Calculated properties

single Zr atom on free-standing ML 1H-WS<sub>2</sub> with a pair of nearest-neighbour vacant S columns
functional: r²SCAN+rVV10
remark: this method missed its lab check; a lower state that displaces an atom of the sheet isn't counted
binding energy (at its deepest site, against the free atom, positive if bound): 6.40 eV
energy relative to bulk Zr (at its deepest site): -0.44 eV
energy relative to an adatom on the pristine sheet (at its deepest site): -4.18 eV